transition-state theory on optB88-vdW//r2SCAN+rVV10 (no better than guessing on published processes) gives the initial uptake of tetraisopropoxohafnium with no inhibitor on bare Cu(111) as against amorphous Ta2O5 with 4.7 × 10¹⁴ OH/cm² (precursor at 10 Pa) (remark: r2SCAN+rVV10 missed its lab check on sticking probabilities; first steps on ideal surfaces, not a film's selectivity; one patch of a glass that a learned potential made; the limits are for a further step that takes 1 s or no time; the slab has a lower form; this approach missed its lab check on selectivity; uptake on Cu(111) may be too high; uptake on Ta2O5 may be too high) a lower bound on the orders of magnitude by which uptake is faster on Cu(111) than on Ta2O5 at 250 °C of -1.0, a lower bound on the orders of magnitude by which uptake is faster on Cu(111) than on Ta2O5 at 350 °C of -2.1, an upper bound on log10 of the uptake-rate ratio, Cu(111) to Ta2O5, at 250 °C of 0.0 and an upper bound on log10 of the uptake-rate ratio, Cu(111) to Ta2O5, at 350 °C of -0.1.